Calculated properties

quartz (SiO$_{2}$) (P3$_{2}$21), complex of zirconium substituting for silicon and zirconium substituting for silicon, M$_{tot}$ = 0 μ_B at q = 0, M$_{tot}$ = 1 μ_B at q = -1, metastable state at q = 0
functional: DD-r2SCAN
remark: the same atoms are lower as another defect; the pair isn't bound at some charges; such values missed their lab check
PL FWHM (0 K, hole capture, initial charge -1): 0.65 eV

hydroxylated (-111) surface of monoclinic HfO$_{2}$ with 2.3 terminal and 2.3 bridging OH groups per nm², surface Hf atom (bonded to 6 O, and to O of the adsorbate; 1.7 Å below the adsorbate-free surface's top heavy atom; one of 3 alike) beside intact adsorbed dicobalt hexacarbonyl tert-butylacetylene, surface concentration Γ = 0.76 nm⁻²
functional: r2SCAN+rVV10
min. Hf-O bond distance: 2.01 Å
longest Hf–O bond length: 2.23 Å
Hf–O bond length to the adsorbate: 2.62 Å